DFT results

With hybrid DFT (HSE06), we obtain for Ag substituting for Ca in Ca₂TeF₂ (I4/mmm, no. 139) (1/10 substitution) a theoretical largest energy gap near the Fermi level of 1.665 eV and a theoretical E_gap (HOMO-LUMO) of 0.000 eV.

With r2SCAN+rVV10+SOC, we obtain for Y substituting for La (site 2 of 2) in La3Co2Ni4 (C2/m) (1 in 9) a D(E) averaged from about 0.4 eV below to about 0.4 eV above EF of 0.807 states/eV per atom.

With DFT (PBEsol), we obtain for the (010) surface of LiSnBr3 (P21/m) (4.3 Å film) an electron affinity of 2.96 eV.

With DFT (r2SCAN), we obtain for Ti substituting for V in VIr3 (Pm-3m) (1 in 8) a lattice constant a of 3.815 Å, an average distance from the impurity site to the 12 nearest atoms of 2.721 Å and a change in average atomic volume of 0.407 %.

With DFT (r2SCAN), we obtain for a neutral Sn vacancy (site 3 of 3) in Sn4S3SeTe4 (Cm) (48-atom cell) a mean outward displacement of first-shell atoms from the defect site of -0.244 Å and a greatest distance moved by any host atom of 2.415 Å.

With DFT (PBEsol), we obtain for a neutral Ca vacancy defect (site 1 of 3) in Ca₃Y (P4/nmm, no. 129) (32-atom supercell) a D(E) averaged from about 0.4 eV below to about 0.4 eV above EF of 1.323 states/eV per atom.

With PET-OMat-S (machine-learned potential), we obtain for Rb substituting for Ba in CsLi₂BaBr₅ (P4/mmm, no. 123) (1/4 substitution) a substitutional energy of 3.32 eV.

Calculations on a neutral Ag vacancy defect in BaMgAg (P4/nmm, no. 129) (24-atom supercell) with DFT (PBEsol) yield a D(E) averaged from about 0.4 eV below to about 0.4 eV above EF of 0.792 states/eV per atom.

With HISS, we obtain for Tl₂MnSnCl₆(10-10) (R-3, no. 148) (8.6 Å thick film) (remark: not the ground state) a largest local spin magnetic moment μ_spin of 4.482 μB.

Calculations on a (101) surface slab of Ta₂Al (thickness ≈ 10 Å, Co substituted for the outermost Al) with DFT (r2SCAN) yield a D(E) averaged from about 0.2 eV below to about 0.2 eV above EF of 0.896 states/eV per atom.

With DFT (PBEsol), we obtain for As substituting for Si in HfMnSi (Pnma, no. 62) (x_As = 12.5%) a lattice constant a of 6.451 Å, a lattice constant b of 3.632 Å, a c-axis length of 7.509 Å, an average distance from the impurity site to the 9 nearest atoms of 2.594 Å and a change in average atomic volume of 0.414 %.

Calculations on BaPdNiGa (R3m, no. 160) with PBEsol+DMFT yield a largest paramagnetic-state d-shell local moment at long times of 0.067 μB, a max. d-shell μ_inst of 0.957 μB and a quasiparticle mass enhancement 1/Z of 1.190.

Calculations on the (001) surface of ZrCo4Ge6 (I-42m) (8.5 Å film) with DFT (r2SCAN) yield a specific surface energy of 1.30 J m⁻².

Calculations on neutral H at an interstitial site in Mg₂ScPd₃ (P4/mmm, no. 123) (24-atom supercell) with DFT (r2SCAN) yield a D(E) averaged from about 0.4 eV below to about 0.4 eV above EF of 0.410 states/eV per atom.

With DFT (r2SCAN), we obtain for a neutral Hf vacancy (15-fold site) in Hf5MnSb2 (C2/c) (32-atom cell) a D(E) averaged from about 0.4 eV below to about 0.4 eV above EF of 0.759 states/eV per atom, a near-EF spin polarization of 13.65 % and a largest local spin magnetic moment μ_spin of 2.835 μB.

As measured, undoped SiO2 (hexagonal, P3121) has a band gap of 8.9 eV (direct). With hybrid DFT (HSE06), we obtain for Sn substituting for Si (site 1 of 2) in SiO₂ (P2₁2₁2₁, no. 19) (x_Sn = 12.5%) a theoretical largest energy gap near the Fermi level of 6.139 eV and a theoretical E_gap (HOMO-LUMO) of 6.139 eV.

With hybrid DFT (HSE06), we obtain for a neutral Sn-on-Ge antisite (site 1 of 5) in SnGe5Si8 (R3m) (42-atom cell) a D(E) averaged from about 0.4 eV below to about 0.4 eV above EF of 0.051 states/eV per atom.

Calculations on a neutral Ge-on-Si antisite (site 2 of 2) in ordered Sn₀.₅Si₁.₅GeC (Fmm2, no. 42) (32-atom supercell, referenced to the pure elements) with DFT (r2SCAN) (remark: doubtful: the cells may differ in a second way, such as a distortion that only some of them made, so their differences needn't come from the stated change) yield a formation enthalpy of 0.03 eV.

With MACE-MPA-0 (machine-learned potential), we obtain for NiPd₇B₄ (Cm, no. 8) a polycrystalline shear modulus in the Voigt-Reuss-Hill approximation of 48.90 GPa, an E_Hill of 134.2 GPa, a maximum phonon frequency at Γ (simulation cell) of 594.4 1/cm, a VRH Poisson's ratio of 0.372, a longitudinal sound velocity vl (polycrystalline) of 5.106 km s⁻¹ and a transverse elastic wave velocity in the polycrystal of 2.305 km s⁻¹.

With vdW-DF-cx, we obtain for Pd₂AuSn₄(10-11) (R-3m, no. 166) (11.2 Å thick film) (remark: doubtful: it includes the strain energy of another functional's geometry) a specific surface energy of 0.87 J m⁻².

With DD-RSH-CAM, we obtain for PbTaNbV2O11 (R3m) a median photon energy of the optical transitions of 8.820 eV.

Calculations on Rh2Pd13 (P-1) with DFT (PBEsol) yield a softest optical mode frequency at q = 0 (negative if unstable) of 90.39 1/cm.

With hybrid DFT (HSE06), we obtain for ordered MgSn₀.₅Si₀.₅As₂(100) (I-4, no. 82) (9.0 Å thick film) an ionization energy of 5.14 eV.

With DFT (PBEsol), we obtain for Sr2Bi3 (Immm) a softest optical mode frequency at q = 0 (negative if unstable) of 38.32 1/cm.